Compound & System & Method & Remark & Additional s electron count in the atom's sphere compared with its defect-free value \\
\hline
amorphous In-Ga-Zn-O (In:Ga:Zn = 1:4:1) & Zn atom (with a share of the trapped electrons; neighbours O at 1.89, 1.95 and 2.09 Å; nearest metal In at 2.61 Å; 3.49 Å from the defect) at interstitial H (charge -1; as a hydroxyl; nearest metals Ga at 2.3 Å, Ga at 2.5 Å, Ga at 2.5 Å, Ga at 2.9 Å and In at 3.3 Å) & r²SCAN & a learned potential made the glass; metals trap two of the electrons, and in HSE06 such forms are almost never as stable as charge +1; includes a lasting rearrangement of the glass & 0.07 \\
amorphous In-Ga-Zn oxide (In:Ga:Zn = 1:2:1) & Zn atom (with a share of the trapped electrons; neighbours O at 1.95, 1.97 and 2.00 Å; nearest metal In at 2.64 Å; 5.17 Å from the defect) at interstitial H (charge -1; as a hydroxyl; nearest metals In at 2.6 Å, In at 2.6 Å, Ga at 2.7 Å, Ga at 2.8 Å and Ga at 3.0 Å) & r²SCAN & a learned potential made the glass; metals trap two of the electrons, and in HSE06 such forms are almost never as stable as charge +1; includes a lasting rearrangement of the glass & 0.05 \\
amorphous In-Ga-Zn-O (In:Ga:Zn = 5:1:6) & Zn atom (with a share of the trapped electrons; neighbours O at 1.93, 2.01 and 2.09 Å; nearest metal In at 2.62 Å; 4.12 Å from the defect) at interstitial H (charge -1; as a hydroxyl; nearest metals Ga at 2.4 Å, In at 2.5 Å, Ga at 2.5 Å, Zn at 2.6 Å and Zn at 2.6 Å) & r²SCAN & a learned potential made the glass; it may ionize in a larger cell; metals trap two of the electrons, and in HSE06 such forms are almost never as stable as charge +1; includes a lasting rearrangement of the glass & 0.10 \\
In-Ga-O in the amorphous phase (In:Ga at. ratio 2:1) & In atom (with a share of the trapped electrons; neighbours O at 2.09, 2.23, 2.31 and 2.49 Å; nearest metal Ga at 3.34 Å; 3.39 Å from the defect) at interstitial H (charge -1; as a hydroxyl; nearest metals Ga at 2.6 Å, In at 2.7 Å, In at 2.7 Å, In at 2.8 Å and Ga at 3.0 Å) & r²SCAN & a learned potential made the glass; it may ionize in a larger cell; metals trap two of the electrons, and in HSE06 such forms are almost never as stable as charge +1 & 0.20 \\